crystal  space group  case  functional  result
Na₂PtI₆  R-3, #148  under uniaxial strain of -3% in the [11-20] direction  r2SCAN+D3(BJ)  lowest Γ-point phonon frequency excluding acoustic modes (imaginary reported as negative) 33.09 cm^-1
PtAuNi₂Si₂  P3m1, #156  -  PET-OMat-S (machine-learned potential)  formation energy per atom -0.3 eV atom⁻¹
CuPbBi  F-43m, #216  -  HSE  DOS within ~0.2 eV of EF 0.209 states/eV per atom; ⟨vF⟩ 5.647 10⁵ m/s; G_Hill 17.72 GPa; E_VRH 48.13 GPa; elastic stiffness c11 107.5 GPa; elastic stiffness c12 31.12 GPa
AlO  Immm, #71  -  GGA-PBEsol  average volume per atom 13 Å³/atom
Ti₄Ru₃In  P4/mmm, #123  -  r²SCAN  formation energy per atom -0.6 eV atom⁻¹
Sn₂GeSTe₂  P3m1, #156  under 2 GPa  r²SCAN  cell length a 4.213 Å; unit-cell edge length c 10.63 Å; crystallographic density Dx 6.072 g/cm^3; mean nearest-neighbor separation 2.857 Å; shortest S–neighbor distance in the first coordination shell 2.744 Å; longest S–X distance (X = first-shell neighbor) 2.988 Å
PbCdSn2Se4  P2/m  +1.5% uniaxial strain along [100]  r2SCAN+SOC  average volume per atom 27 Å³/atom
Y2ScMg  P4mm  -  HSE  average volume per atom 29 Å³/atom